{"formula": "Rh_Ni defect 1.4 Å beneath the Al-terminated (100) surface of NiAl", "xc": "BEEF-vdW on rescaled rev-vdW-DF2 geometries", "remark": "the same calculation in rev-vdW-DF2 missed its lab check on pure metals; the clean slab may be magnetic", "substitution energy (Rh taken from solid Rh, Ni returned to ferromagnetic solid Ni) [eV]": -0.74}
{"formula": "Ir in place of one Al atom in the top plane of the Al-terminated θ-CuAl2(001) surface", "case": "Ir relaxes off the site", "xc": "RPBE on rescaled rev-vdW-DF2 geometries", "remark": "the same calculation in rev-vdW-DF2 missed its lab check on pure metals; run without spin, though it may be magnetic", "substitution energy (Ir taken from solid Ir, Al returned to solid Al) [eV]": -0.69, "segregation energy (from the like site 4.7 Å deep, negative if this site is favored) [eV]": -0.09}
{"formula": "one Mo atom replacing an Ti atom in the topmost plane of the C54-TiSi₂(131) surface terminated by both Si and Ti", "case": "unit cell with a < b < c", "xc": "rev-vdW-DF2", "remark": "this method missed its lab check on pure metals", "substitution energy (Mo taken from solid Mo, Ti returned to solid Ti) [eV]": 0.67, "segregation energy (from the like site 4.6 Å deep, negative if this site is favored) [eV]": 0.44}
{"formula": "Ir in place of one Cu atom 1.2 Å below the Cu(110) surface", "xc": "RPBE on rescaled rev-vdW-DF2 geometries", "remark": "the same calculation in rev-vdW-DF2 missed its lab check on pure metals", "substitution energy (Ir taken from solid Ir, Cu returned to solid Cu) [eV]": 0.27, "segregation energy (from the like site 3.7 Å deep, negative if this site is favored) [eV]": 0.08}
{"formula": "Pd_Co defect 3.8 Å beneath the Si-terminated (111) surface of CoSi₂", "xc": "r²SCAN+rVV10 on rescaled rev-vdW-DF2 geometries", "remark": "the same calculation in rev-vdW-DF2 missed its lab check on pure metals; the thin clean slab is slightly more stable with its upper planes slid", "substitution energy (Pd taken from solid Pd, Co returned to ferromagnetic solid Co) [eV]": 0.53}
{"formula": "Zr_Ta defect 1.2 Å beneath the Si-terminated (10-12) surface of TaSi₂", "xc": "RPBE on rescaled rev-vdW-DF2 geometries", "remark": "the same calculation in rev-vdW-DF2 missed its lab check on pure metals", "substitution energy (Zr taken from solid Zr, Ta returned to solid Ta) [eV]": -0.54, "segregation energy (from the like site 4.2 Å deep, negative if this site is favored) [eV]": -0.50}
{"formula": "substitutional S at the Ti site 3.8 Å below the Si/Ti-terminated Ti₅Si₃(0001) surface", "xc": "BEEF-vdW on rescaled rev-vdW-DF2 geometries", "remark": "the same calculation in rev-vdW-DF2 missed its lab check on pure metals", "substitution energy (S taken from gaseous H2S minus H2, Ti returned to solid Ti) [eV]": 2.64}
{"formula": "single palladium solute atom on a substitutional site 4.6 Å below the (110) surface of tantalum", "xc": "RPBE on rescaled rev-vdW-DF2 geometries", "remark": "the same calculation in rev-vdW-DF2 missed its lab check on pure metals", "substitution energy (Pd taken from solid Pd, Ta returned to solid Ta) [eV]": -0.72}
{"formula": "Pd(111) with one top-layer Pd atom replaced by Nb", "xc": "r²SCAN+rVV10 on rescaled rev-vdW-DF2 geometries", "remark": "the same calculation in rev-vdW-DF2 missed its lab check on pure metals", "substitution energy (Nb taken from solid Nb, Pd returned to solid Pd) [eV]": -2.18, "segregation energy (from the like site 4.5 Å deep, negative if this site is favored) [eV]": 0.80}
{"formula": "H in place of one Co atom 0.1 Å below the Co/Si-terminated CoSi(100) surface", "case": "H sits at the side of the vacancy, whose formation is included", "xc": "RPBE on rescaled rev-vdW-DF2 geometries", "remark": "the same calculation in rev-vdW-DF2 missed its lab check on pure metals; the clean slab may be magnetic", "substitution energy (H taken from gaseous ½ H2, Co returned to ferromagnetic solid Co) [eV]": 0.63}
{"formula": "one Mo atom filling a single Al vacancy 4.2 Å beneath the Al/Ru-terminated (110) facet of RuAl", "xc": "RPBE on rescaled rev-vdW-DF2 geometries", "remark": "the same calculation in rev-vdW-DF2 missed its lab check on pure metals", "substitution energy (Mo taken from solid Mo, Al returned to solid Al) [eV]": 0.57}
{"formula": "K on Ta's site in amorphous Ta4N", "case": "mean over sites", "xc": "r2SCAN", "remark": "not checked against measurements; a learned potential made the glass", "substitution energy (against bulk K and bulk Ta) [eV]": 5.27}
{"formula": "Sc-substituted Al₃Ti(110) (Al-terminated, one Al → Sc, site depth 4.0 Å)", "xc": "BEEF-vdW on rescaled rev-vdW-DF2 geometries", "remark": "the same calculation in rev-vdW-DF2 missed its lab check on pure metals", "substitution energy (Sc taken from solid Sc, Al returned to solid Al) [eV]": 0.56}
{"formula": "one Pd atom filling a single Ni vacancy 1.6 Å beneath the Ni/Si-terminated (010) facet of NiSi", "case": "cell edges b₀ < a₀ < c₀", "xc": "RPBE on rescaled rev-vdW-DF2 geometries", "remark": "the same calculation in rev-vdW-DF2 missed its lab check on pure metals", "substitution energy (Pd taken from solid Pd, Ni returned to ferromagnetic solid Ni) [eV]": 0.23, "segregation energy (from the like site 5.0 Å deep, negative if this site is favored) [eV]": 0.02}
{"formula": "substitutional Ta replacing one N atom in the outermost plane of the N-terminated ε-TaN(10-11) surface", "case": "Ta shifts off the site during geometry optimization", "xc": "BEEF-vdW on rescaled rev-vdW-DF2 geometries", "remark": "the same calculation in rev-vdW-DF2 missed its lab check on pure metals", "substitution energy (Ta taken from solid Ta, N returned to gaseous NH3 minus 3/2 H2) [eV]": 3.86}
{"formula": "single nickel solute atom on a substitutional site 4.4 Å below the (10-11) surface of ruthenium", "xc": "r²SCAN+rVV10 on rescaled rev-vdW-DF2 geometries", "remark": "the same calculation in rev-vdW-DF2 missed its lab check on pure metals", "substitution energy (Ni taken from ferromagnetic solid Ni, Ru returned to solid Ru) [eV]": 0.45}
{"formula": "W-site Si in amorphous Ta₄₀W₃₅Si₂₅", "case": "averaged over sites", "xc": "RPBE on r²SCAN geometries", "remark": "not checked against measurements; a learned potential made the glass; only 2 sites gave a value", "substitution energy (against bulk Si and bulk W) [eV]": -0.20}
{"formula": "Ru-site Ta in amorphous Ru₇₀Ta₃₀", "case": "averaged over sites", "xc": "PBEsol on r²SCAN geometries", "remark": "not checked against measurements; a learned potential made the glass", "substitution energy (against bulk Ta and bulk Ru) [eV]": 0.00}
{"formula": "Zr-site Ga in amorphous Cu₅₀Zr₅₀", "case": "averaged over sites", "xc": "PBEsol on r²SCAN geometries", "remark": "not checked against measurements; a learned potential made the glass; only 1 site gave a value", "substitution energy (against bulk Ga and bulk Zr) [eV]": -0.41}
{"formula": "substitutional In at the Mo site 4.6 Å below the Mo/Si-terminated (110) surface of tetragonal MoSi₂", "xc": "r²SCAN+rVV10 on rescaled rev-vdW-DF2 geometries", "remark": "the same calculation in rev-vdW-DF2 missed its lab check on pure metals", "substitution energy (In taken from gaseous InH3 minus 3/2 H2, Mo returned to solid Mo) [eV]": 3.36}
{"formula": "Rh substituting for one Si atom 2.1 Å beneath the Ru/Si-terminated (110) surface of CsCl-type RuSi", "xc": "RPBE on rescaled rev-vdW-DF2 geometries", "remark": "the same calculation in rev-vdW-DF2 missed its lab check on pure metals", "substitution energy (Rh taken from solid Rh, Si returned to solid Si) [eV]": 1.94, "segregation energy (from the like site 4.2 Å deep, negative if this site is favored) [eV]": -0.21}
{"formula": "Mg in place of one Si atom 2.1 Å below the Sc-terminated ScSi(010) surface", "case": "axes c < a < b", "xc": "RPBE on rescaled rev-vdW-DF2 geometries", "remark": "the same calculation in rev-vdW-DF2 missed its lab check on pure metals", "substitution energy (Mg taken from solid Mg, Si returned to solid Si) [eV]": 2.11, "segregation energy (from the like site 5.4 Å deep, negative if this site is favored) [eV]": -0.18}